First-principles data

Formula  Symmetry  Method  Result
TaNiSi  P2_1/m  r2SCAN  mean Bader effective charge QB of Ta 1.19 e; mean Bader effective charge QB of Ni -0.58 e; mean Bader effective charge QB of Si -0.61 e
Zr3NbAl8  R3m  r2SCAN  bulk modulus B 128 GPa